| Crystal | Symmetry | Theory | Result |
|---|---|---|---|
| Co3Zr | R-3m, #166 | DFT-r2SCAN | electronic DOS at the Fermi energy 1.05 per eV per atom |
| Ac4LaN5 | I4, #79 | r²SCAN+SOC | VB spin splitting 75 meV; coefficient α of the SOC-induced valence-band spin splitting 0.91 eV Å; magnitude of the conduction-band spin splitting 0.00 meV |
| Ca2Zn4In3Al | P-4m2 | DFT-r2SCAN | average net Bader charge per Ca atom 1.40 e; average net Bader charge per Zn atom -0.46 e; average net Bader charge per In atom -0.47 e; average net Bader charge per Al atom 0.45 e |
| Ta2La2O5Se2 | I4/mmm, #139 | DFT-r2SCAN | 2p orbital population per O atom (occupied states) 4.8; band center ε_2p − EF of occupied O states -6.47 eV; 4p orbital population per Se atom (occupied states) 4.6; band center ε_4p − EF of occupied Se states -4.20 eV |
| Ga6Rh4La | P-6m2, #187 | DFT-r2SCAN | 5d-projected local density of states at the Fermi level per eV per lanthanum atom 0.40; 4f-projected local density of states at the Fermi level per eV per lanthanum atom 0.076; 4d-projected local density of states at the Fermi level per eV per rhodium atom 0.41; 4s-projected local density of states at the Fermi level per eV per gallium atom 0.054; 4p-projected local density of states at the Fermi level per eV per gallium atom 0.27 |
| Dy2MgGe2 | P4/mbm | DFT-r2SCAN | unscreened plasma energy of the conduction electrons 2.72 eV; smallest eigenvalue of the unscreened plasma frequency tensor 2.37 eV; lowest volume plasmon energy Ep 14.90 eV; solar absorptance αs (opaque) 53 %; visible light transmission (VLT) through a 10 nm film 23 %; width of the hyperbolic frequency range 0.00 eV |
| ZrMnO3 | P63cm, #185 | r²SCAN+U | volume per atom 12 Å³/atom |
| TcNaCsBr6 | P-31c, #163 | r²SCAN+rVV10 shifted to the HSE06 gap | photon energy at which the direct absorption coefficient reaches 1 μm⁻¹ 3.07 eV; theoretical E_onset − Eg 0.07 eV; photon energy at which the direct absorption coefficient reaches 10 μm⁻¹ 3.18 eV; coefficient of direct absorption for 589 nm light 0.00 per μm; maximum theoretical PV efficiency for a 0.5-micrometer-thick absorber (direct absorption only) 3.9 % |